First-principles data

Formula & Space group & Case & Method & Remark & Energy relative to the Cmmm order [meV/atom] \\
\hline
Al$_{2}$Zn$_{2}$Ti$_{2}$Hf & C2/m & - & DFT-HSE06 & doubtful: it includes the strain energy of another functional's geometry & -4.049 \\
Ta3Nb3W4Mo4 & Amm2 & Amm2 order with 33% unlike pairs & PET-OMat-S (machine-learned potential) & - & -1.724 \\
Bi$_{2}$SnCaO$_{8}$ & Imm2 & - & mBEEF & doubtful: it includes the strain energy of another functional's geometry & 41.33 \\
Ga$_{2}$SbAs & Pmn2$_{1}$ & - & DFT-HSE06 & doubtful: it includes the strain energy of another functional's geometry & 12.86 \\
Ca₂CoCuO₄ & Immm, No. 71 & Immm order with 50% unlike pairs & BEEF-vdW & doubtful: it includes the strain energy of another functional's geometry & -22.83 \\
Cd$_{3}$MgO$_{4}$ & Cmmm & ordered P2/m structure & r2SCAN+D4 & - & 0.000 \\
CaBa$_{3}$Te$_{2}$Se$_{2}$ & Pm & - & DFT-HSE06 & - & -37.84 \\
WTeO$_{6}$ & P6/mmm & - & PET-OMat-S (machine-learned potential) & - & 6.128 \\